Calculated properties

HSE06 predicts that La4SiO8 (Pnma) has a computed band-gap energy of 5.7 eV. r2SCAN+U+rVV10 predicts that KMn5Br12 (C2/m) has a saturation magnetic polarisation J_s of 0.55 T and a spin polarization of the density of states at the Fermi level of 100 %.